Computed values

| Crystal | Symmetry | System | experiment | Theory | Remark | Result |
|---|---|---|---|---|---|---|
| Ga2Al5Sb7 | R3m | neutral Sb vacancy (V_Sb) (site 7 of 7), 42-atom simulation cell | - | HSE06 | - | calculated HOMO-LUMO energy gap ΔE_HL 0.000 eV |
| InB5P3As3 | Cm | - | - | GFN1-xTB (tight binding) | doubtful: it relaxed to a cell whose proportions differ from the given one's by over 8% | mean density of states in a window of roughly ±0.4 eV centred on E_F 0.224 states/eV per atom |
| BaSrIrO4 | Cmcm | - | - | SevenNet-l3i5 (machine-learned potential) | - | bulk modulus B_0 120 GPa |
| Au4Sn3Sb | Pmm2 | - | - | HSE06 | - | calculated E_g 0.00 eV |
| LaCo3Ga2 | P6/mmm | - | - | r2SCAN+rVV10 | - | mean density of states in a window of roughly ±0.4 eV centred on E_F 0.703 states/eV per atom; spin polarisation of the electronic states near the Fermi level -39.75 %; highest spin moment of any atom 1.727 μ_B |
| CsNaTlBi | R3m | - | - | HSE06 | - | calculated E_g 0.58 eV |
| copper zinc tin sulfide (Cu2ZnSnS4) | I-4 | Sn-site Ti (Ti_Sn), sublattice concentration 1/5 | - | HSE06 | - | calculated largest E_g near the Fermi energy 1.759 eV; calculated HOMO-LUMO energy gap ΔE_HL 1.759 eV |
| Al3P2As | Pm | neutral interstitial Li (Li_i), 48-atom supercell, elemental reference states | - | HSE06 | doubtful: it includes the strain energy of another functional's geometry | E_form 0.50 eV |
| ZrW2Cr3N6 | P312 | - | - | sX-LDA | - | highest spin moment of any atom 3.130 μ_B |
| D019 Ti3Sn | P63/mmc | - | - | AM05 | - | mean density of states in a window of roughly ±0.4 eV centred on E_F 1.231 states/eV per atom |
| Ir2AuZn3(101) surface | P4/mmm | d_slab = 11.6 Å | - | r²SCAN | - | mean density of states in a window of roughly ±0.2 eV centred on E_F 0.402 states/eV per atom |
| NbPd2 | Immm | Pd-site In (In_Pd), sublattice concentration 1/18 | - | GGA-PBEsol | - | substitution energy E_sub 0.46 eV |
| Hf2TiMoN2(010) surface | Amm2 | d_slab = 11.2 Å | - | HSE06 | - | calculated E_g 0.00 eV |
| AgC4N3 | Ima2 | Rh substituting for Ag, 16.7% Rh | - | r2SCAN+rVV10 | - | unit-cell parameter a 7.776 Å; lattice parameter b 9.596 Å; c 6.163 Å; relative change in volume per atom -3.131 % |
| ZrReSe4 | - | freestanding sheet | - | r²SCAN | - | E_vac − E_F 5.46 eV |
| Mn3CoSi | P213 | (001) surface, 11.9 Å film | - | GGA-PBEsol | doubtful | highest spin moment of any atom 3.249 μ_B |
| CuSnSbSe3 | P2_1/m | - | - | HISS | - | calculated E_g 0.80 eV |
| Mn4AlC2As | P-6m2 | (11-20) surface, 5.8 Å film | - | r²SCAN | - | mean density of states in a window of roughly ±0.2 eV centred on E_F 0.448 states/eV per atom; spin polarisation of the electronic states near the Fermi level -15.50 %; highest spin moment of any atom 3.030 μ_B |
| Ba4Ta2O9 | P63/m | Ca substituting for Ba (site 3 of 3), 1 in 8 | - | SevenNet-l3i5 (machine-learned potential) | - | substitution energy E_sub -0.29 eV |
| TaIr4Al5 | P4/mmm | - | - | HSE12s | - | mean density of states in a window of roughly ±0.4 eV centred on E_F 0.176 states/eV per atom |
| In6GaAlN8 | P3m1 | neutral N interstitial, 32-atom cell | - | GGA-PBEsol | doubtful | net spin magnetization integrated over the cell 0.438 μ_B; highest spin moment of any atom 0.123 μ_B |
| SrAg2Zn | R-3m | neutral C interstitial, 32-atom cell, from the pure elements | - | HSE06 | doubtful: it includes the strain energy of another functional's geometry | E_form 3.21 eV |
| MgBeZn2Te4 | P3m1 | neutral Be-on-Zn antisite (site 1 of 2), 32-atom cell, from the pure elements | - | HSE06 | doubtful: it includes the strain energy of another functional's geometry | E_form 0.38 eV |
| TaNi5 | P2/m | - | - | r²SCAN | - | unit-cell parameter a 3.599 Å; lattice parameter b 3.617 Å; c 5.593 Å; theoretical density 11.43 g/cm³; avg. NN distance r_NN 2.492 Å; average nearest-neighbor distance around Ta (CN = 12) 2.545 Å |
| LuSb2O4Cl | P4/mmm | - | - | r²SCAN | - | unit-cell parameter a 3.745 Å; c 8.754 Å |
| Fe3Pd5 | Cmmm | - | - | GGA-PBEsol | - | net magnetization 1.34 μ_B/atom |
| Cu3Si2 | R-3m | - | - | GGA-PBEsol | - | lowest zone-centre optic mode frequency (negative when imaginary) 89.45 cm-1 |
| hexagonal GST-147 | - | - | GeSb4Te7 (amorphous): optical gap 0.5 eV (film, optical transmission) | r2SCAN+rVV10 | - | calculated largest E_g near the Fermi energy 0.245 eV; calculated HOMO-LUMO energy gap ΔE_HL 0.245 eV |
| ScBiSe | P4/nmm | neutral H interstitial, 24-atom cell, from the pure elements | - | HSE06 | doubtful: it includes the strain energy of another functional's geometry | E_form 0.31 eV |
| Ba2Zn | I4/mmm | Zn-site Ag (Ag_Zn), sublattice concentration 1/9 | - | r²SCAN | - | mean density of states in a window of roughly ±0.4 eV centred on E_F 0.931 states/eV per atom |
| Ti2V2Cu | Fmmm | - | - | HSE06 | - | average volume per atom 14.4 A^3/atom |
| In4SbTe3 | I4/mmm | Te-site Se (Se_Te) (site 2 of 2), sublattice concentration 1/12 | - | OFR2 | - | mean density of states in a window of roughly ±0.4 eV centred on E_F 0.352 states/eV per atom |